DFT results

hybrid DFT (HSE06) run on Ca2Pd3Pt3Al4 (Cmmm) (remark: doubtful: the cell and its end members may not have kept one structure) finished: alloy formation enthalpy from the P6/mmm parent compounds CaPt₃Al₂ and CaPd₃Al₂ = -11.82 meV/atom